1. C15H13BrO5S (space group No. 2): HSE06 hybrid DFT calculated electronic band gap 3.4 eV